Compound  Case  Functional  Remark  0 K thermochemical threshold energy [eV]
ionizing electron–V(CF3)Cl3 collision producing VCl3 + CF3⁺ + 2e in the gas phase  -  r²SCAN-D4//ωB97X-D3(BJ)  not checked against measurements  10.93
the gas-phase ion-pair formation e⁻ + FeF(CO)3 → FeF(CO)2⁻ + CO⁺ + e⁻  -  ωB97M-V//ωB97X-D3(BJ)  not checked against measurements; a ground state's spin is unsure; spin-contaminated  13.28
gas-phase ion-pair formation e⁻ + Me-amd → CH3NCNCH3⁺ + CH3⁻ + e⁻  parent molecule: the neutral radical of the N,N'-dimethylacetamidinato ligand  r²SCAN-D4//ωB97X-D3(BJ)  not checked against measurements  9.64
gas-phase dissociative ionization e⁻ + MoOCl(NMe2) → MoOCl⁺ + NMe2 + 2 e⁻  -  CCSD(T)//ωB97X-D3(BJ)  not checked against measurements; some of this molecule's thresholds have a large triples correction; a ground state's spin is unsure  11.75
S⁺ + H + 2e⁻ channel of gas-phase SH electron ionization  -  PBE0-D3(BJ)//ωB97X-D3(BJ)  not checked against measurements  14.00
dissociative attachment of a free electron to CF3CH2 (gas phase, products CF3CH⁻ and H)  parent molecule: 2,2,2-trifluoroethyl radical  r²SCAN-D4//ωB97X-D3(BJ)  not checked against measurements  2.78
gas-phase dissociative ionization e⁻ + dmp → (CH3)2NCH2CH2CH + H⁺ + 2 e⁻  parent molecule: 3-dimethylaminopropyl radical  ωB97M-V//ωB97X-D3(BJ)  not checked against measurements; a ground state's spin is unsure  18.07
dissociative electron attachment to gas-phase NiCl2(NH3) yielding Cl⁻ and NiCl(NH3)  -  B2GP-PLYP-D3(BJ)//ωB97X-D3(BJ)  not checked against measurements  -0.74
gas-phase dissociative ionization e⁻ + GaMe(AsH3) → GaMe⁺ + AsH3 + 2 e⁻  -  ωB97M-V//ωB97X-D3(BJ)  not checked against measurements  7.89
gas-phase electron-impact dissociative ionization HfCl3(NH3) + e⁻ → Cl⁺ + HfCl2(NH3) + 2e⁻  -  CCSD(T)//ωB97X-D3(BJ)  not checked against measurements  18.23
fragmentation of a free BeI molecule into atomic beryllium and the I⁻ anion upon electron capture  -  r²SCAN-D4//ωB97X-D3(BJ)  not checked against measurements  -0.27
dissociative electron attachment to gas-phase B(PH3) giving B⁻ + PH3  -  ωB97M-V//ωB97X-D3(BJ)  not checked against measurements; a ground state's spin is unsure  0.06
gas-phase ion-pair formation e⁻ + ZnMe2 → ZnMe⁺ + CH3⁻ + e⁻  -  CCSD(T)//ωB97X-D3(BJ)  not checked against measurements  10.42
gas-phase ion-pair formation e⁻ + acnac → CH3NCCHC(O)CH3⁺ + CH3⁻ + e⁻  parent molecule: the neutral radical of the 4-methylamino-3-penten-2-onato ligand  PBE0-D3(BJ)//ωB97X-D3(BJ)  not checked against measurements  9.79
gas-phase dissociative electron attachment e⁻ + ZnH(NEtMe) → Zn(NEtMe) + H⁻  -  ωB97M-V//ωB97X-D3(BJ)  not checked against measurements  2.77
ionizing electron–ZnH(CF3) collision producing ZnH + CF3⁺ + 2e in the gas phase  -  ωB97M-V//ωB97X-D3(BJ)  not checked against measurements  12.13
non-resonant production of the I⁺/Br⁻ ion pair by electron impact on gaseous IBr  -  r²SCAN-D4//ωB97X-D3(BJ)  not checked against measurements  8.84
gas-phase ion-pair formation e⁻ + Ti(vinyl)(OMe)3 → Ti(vinyl)(OMe)2⁺ (rearranged) + OCH3⁻ + e⁻  -  PBE0-D3(BJ)//ωB97X-D3(BJ)  not checked against measurements  9.07
the gas-phase dissociative electron attachment e⁻ + Ti(NH2)3 → Ti(NH2)2⁻ + NH2  -  CCSD(T)//ωB97X-D3(BJ)  not checked against measurements; spin-contaminated  3.72
formation of the CF⁺/CF2C⁻ ion pair in electron collisions with free C3F3 molecules  parent molecule: trifluoropropargyl radical  PBE0-D3(BJ)//ωB97X-D3(BJ)  not checked against measurements  12.73
gas-phase dissociative ionization e⁻ + HfCp → Hf + Cp⁺ + 2 e⁻  -  B2GP-PLYP-D3(BJ)//ωB97X-D3(BJ)  not checked against measurements; spin-contaminated; an atom's spin-orbit lowering may be too small  12.50
electron-impact ion-pair formation from gas-phase AlH(OH)2 yielding AlH(OH)⁺ and OH⁻  -  PBE0-D3(BJ)//ωB97X-D3(BJ)  not checked against measurements  10.91
gas-phase electron-impact dissociative ionization IrCl3(OH) + e⁻ → Cl⁺ + IrCl2(OH) + 2e⁻  -  ωB97M-V//ωB97X-D3(BJ)  not checked against measurements; a ground state's spin is unsure  15.24
gas-phase dissociative electron attachment e⁻ + PGMEA → CH3OCH2C(CH3)OC(O)CH3 + H⁻  parent molecule: 1-methoxy-2-propyl acetate  B2GP-PLYP-D3(BJ)//ωB97X-D3(BJ)  not checked against measurements  3.60
dissociative attachment of a free electron to WCl2Br2 (gas phase, products WCl2Br⁻ and Br)  -  ωB97M-V//ωB97X-D3(BJ)  not checked against measurements  1.17
gas-phase ion-pair formation e⁻ + GaMe2(SiCl3) → GaMe(SiCl3)⁺ + CH3⁻ + e⁻  -  r²SCAN-D4//ωB97X-D3(BJ)  not checked against measurements  9.58
the gas-phase dissociative ionization e⁻ + WCl3 → WCl2 + Cl⁺ + 2 e⁻  -  ωB97M-V//ωB97X-D3(BJ)  not checked against measurements; a ground state's spin is unsure  17.44
the gas-phase dissociative electron attachment e⁻ + tmeda → (CH3)2NCH2CH2N(CH2)CH3 + H⁻  parent molecule: tetramethylethylenediamine  r²SCAN-D4//ωB97X-D3(BJ)  not checked against measurements  3.00
ionizing electron–CoBr(CO) collision producing CoBr + CO⁺ + 2e in the gas phase  -  PBE0-D3(BJ)//ωB97X-D3(BJ)  not checked against measurements; the double hybrid and the other functionals disagree  15.87
dissociative attachment of a free electron to Si2H5Cl (gas phase, products SiH2ClSiH2⁻ and H)  parent molecule: chlorodisilane  PBE0-D3(BJ)//ωB97X-D3(BJ)  not checked against measurements  1.45
the gas-phase dissociative electron attachment e⁻ + CFBr3 → CBr3 + F⁻  -  PBE0-D3(BJ)//ωB97X-D3(BJ)  not checked against measurements  1.05
the gas-phase ion-pair formation e⁻ + Ir(SiH3)(CO)3 → Ir(CO)3⁻ + SiH3⁺ + e⁻  -  B2GP-PLYP-D3(BJ)//ωB97X-D3(BJ)  not checked against measurements  8.48